First-principles data

We ran r²SCAN on the hafnium digermanide (0001) surface in P6222 (thickness t = 21.0 Å) and found that its work function is 3.76 eV.
When O substituting for F (site 1 of 3) in MgAu2F8 in C2/m (1 in 24) is calculated with SevenNet-0 (machine-learned potential) (remark: doubtful: it includes the strain energy of another functional's geometry), the substitution energy is 2.53 eV.